Computed values

GaN(101̄0) (clean surface), C atom (bonded to 3 H and Ga; one of 3 alike) of intact adsorbed GaMe3, adsorption density 1.01 nm⁻² / r2SCAN+rVV10 (remark: at best metastable, as a reacted form is lower) / interatomic distance between bonded C and H atoms 1.10 Å / interatomic distance between bonded C and Ga atoms 2.03 Å / perpendicular height above the outermost heavy atom of the adsorbate-free substrate 2.2 Å
reaction RuCp2* → Ru(Cp)* + (Cp)* on Al-terminated RuAl(100) precovered with 6.2 CH3 per nm², supercell area of 1.61 nm² / harmonic transition-state theory on RPBE//rev-vdW-DF2 (remark: the saddle has no imaginary mode on a rigid slab; a lower path may have been missed; DFT didn't follow the whole path; may be too fast, as any rise to the separated fragments isn't counted; the reactant is unbound in this method, so this means little) / base-10 logarithm of the forward reaction rate constant in s⁻¹ at 200 °C -14.0 / base-10 logarithm of the forward reaction rate constant in s⁻¹ at 300 °C -9.4 / base-10 logarithm of the forward reaction rate constant in s⁻¹ at 400 °C -6.1
the reaction CF3C(O)O* → CF3CO* + O* on Ir(100) / harmonic transition-state theory on rev-vdW-DF2 (remark: this method missed its lab check on barriers) / base-10 logarithm of the forward reaction rate constant in s⁻¹ at 200 °C 7.3 / base-10 logarithm of the forward reaction rate constant in s⁻¹ at 300 °C 8.1 / base-10 logarithm of the forward reaction rate constant in s⁻¹ at 400 °C 8.8 / log10 of the reverse rate constant in s⁻¹ at 300 °C, per site at unit coverages 6.6
α-cristobalite SiO₂(101) surface with 4.9 single silanol groups per nm², band of the Hf-Cl stretch of Cl bonded to Hf (one mode per cell) at the reacting site after the step O-HfCl3* + H2 → O-HfHCl2* + HCl (earlier: HfCl4 binds at O-H and loses Cl as HCl), 1.6 nm² surface cell / rev-vdW-DF2 (remark: not checked against measurements; the product may have lower forms) / infrared band strength per cell for out-of-plane polarisation 41 km/mol
ordered Hf₀.₅Zr₀.₅O₂ in Cmmm, point defect Cu_{Zr} / hybrid DFT (HSE06) / d_NN(Cu–O) at q = -1 2.05 Å / off-centre displacement of the Cu atom at charge -1 0.00 Å / d_NN(Cu–O) at q = -2 2.04 Å / off-centre displacement of the Cu atom at charge -2 0.01 Å / d_NN(Cu–O) at q = -3 2.13 Å / off-centre displacement of the Cu atom at charge -3 0.30 Å
Ga-Zn-O in the amorphous phase (Ga:Zn at. ratio 5:1), O atom (of a hydroxyl; neighbours Ga at 1.83 Å (which has 4 O), Ga at 1.92 Å (3 O); H at 1.054 Å; 1.05 Å from the defect) at interstitial H (charge -1; as a hydroxyl; nearest metals Ga at 2.3 Å, Ga at 2.4 Å, Ga at 2.6 Å, Ga at 2.7 Å and Zn at 3.1 Å) / r2SCAN ΔSCF (remark: a learned potential made the glass; metals trap two of the electrons; without the cell's charged background, about 0.2 eV higher per unit of positive charge) / O 1s binding energy relative to the average for oxygen in the defect-free film 0.80 eV
a bilayer of GaSe-type Ga2SSe (Se-Ga-Ga-S from the bottom) on HfS2 with its upper layer shifted 7/12 of the cell's long diagonal from AbC CbbC stacking, sites lettered from the bottom, anions in capitals, strained to a common lattice, AbC AccA is at 1/3 / r2SCAN+rVV10 (remark: not checked against measurements) / energy relative to AbC AccA stacking 17.23 meV per unit cell / interlayer separation measured between the facing planes of atoms 3.289 Å / potential step ΔV (upper minus lower vacuum) -208.1 mV
tetragonal ordered In₀.₅Al₀.₅P in P4̄m2, point defect Pb_{In}, atoms exchanged with reservoirs of the pure elements / hybrid DFT (HSE06) (remark: not checked against measurements) / defect formation energy at mid-gap 1.58 eV / favored charge state for the Fermi level at the gap center 1 e / formation energy (charge +1, Fermi level at VBM) 0.45 eV / formation energy (charge 0, Fermi level at VBM) 1.95 eV / formation energy (charge -1, Fermi level at VBM) 3.80 eV
Zn2SnO4 (P4122) with Sb on 25% of the Sn sites (3.1×10²¹ cm⁻³), periodic array of neutral dopants, at the undoped r2SCAN lattice, no spin-orbit coupling / HSE06 on r2SCAN geometries (remark: not checked against measurements) / VBM energy of the doped crystal relative to the pristine VBM, after alignment at the host cores -0.090 eV / spectral weight P_Km(k) of the valence band edge state 99 % / Sb contribution to the valence band maximum 0.3 % / dopant-induced CB edge shift (host-core reference) -0.575 eV / conduction-band-edge spectral weight after doping 95 % / Sb share of the CB edge 14 %
SiH₂Cl₂* → SiHCl₂* + H* on Co/Si-terminated CoSi(100) with 1.9 EtCp/nm² preadsorbed, supercell area of 1.56 nm² / harmonic transition-state theory on r2SCAN+rVV10//rev-vdW-DF2 (remark: the same calculation in rev-vdW-DF2 missed its lab check on clean surfaces' barriers; it may split as it lands; the slab's lower magnetic state isn't used) / base-10 logarithm of the forward reaction rate constant in s⁻¹ at 200 °C 10.9 / base-10 logarithm of the forward reaction rate constant in s⁻¹ at 300 °C 11.4 / base-10 logarithm of the forward reaction rate constant in s⁻¹ at 400 °C 11.7
P_Si + H near the HfO₂/Si(001) interface, 3.1 Å deep in Si, interface 1, top HfO₂/Si(001) interface / HISS (remark: one site in one model; its depth differs with its charge; not checked against measurements) / defect passivation energy with chemical potentials set by H₂ molecules (Fermi energy at Si midgap, negative if exothermic) -0.58 eV
(1̄11)-oriented monoclinic HfO₂ after surface hydroxylation (2.3 × 10¹⁴ terminal and 2.3 × 10¹⁴ bridging OH groups/cm²), Cl atom (bonded to P) of intact adsorbed PCl3, adsorption density 0.76 nm⁻² / r2SCAN on r2SCAN+rVV10 geometries (remark: at best metastable, as a reacted form is lower) / Cl Bader charge (ground state) -0.52 e / Bader charge of Cl with the core hole (hole charge included) 0.12 e / ΔN_Bader of the adsorbate (core-hole state minus ground state, overestimates charge transfer) 0.21
freestanding (101)-oriented ZrO₂ thin film 4 cation layers thick, cut from the ferroelectric orthorhombic Pca2_1 phase, bulk polarization along c, pristine surfaces / PBEsol on r2SCAN+rVV10 geometries (remark: not checked against measurements; it may have no barrier to the lower form; only metastable) / vacuum level on the side the polarization points toward minus that on the opposite side -0.91 eV
gas-phase reaction Hf(CH3O)(MeCp)2(CH3) + cyclo[CH2SiH2CH2SiH2] → Hf(CH2SiH2CH2SiH2(cyclo[CHCHCHCHC(CH3)]))(CH3O)(MeCp)(CH3), second reactant: a molecular model of a carbosilane ring of two Si; surface modeled: a low-k organosilicate / PW6B95-D3(BJ)//ωB97X-D3(BJ) (remark: not checked against measurements; another of the model's groups binds in the highest saddle, which may lie too low) / enthalpic barrier at 298 K from infinitely separated reactants along the singlet reaction path 185.0 kJ/mol
In-Zn-O in the amorphous phase (In:Zn at. ratio 5:1), O atom (bonded to 3 In and 1 Zn at 2.04 to 2.31 Å), defect-free, melt-quenched sample 3 / DFT (r2SCAN) (remark: such values missed their lab check; a learned potential made the glass) / ¹⁷O quadrupolar coupling constant C_Q -1.86 MHz / quadrupole asymmetry parameter η 0.84
perfect crystal of C11b WSi2, T = 0 K, pulled ⊥ (112), fixed transverse lattice, no shear, minimal cell (no slip possible), σ > 0 in tension / DFT-PBEsol / normal traction at 15.75% strain 36.4 GPa / normal traction at 16.5% strain 36.3 GPa / normal traction at 18% strain 35.6 GPa / normal traction at 21% strain 32.9 GPa / normal traction at 24% strain 30.3 GPa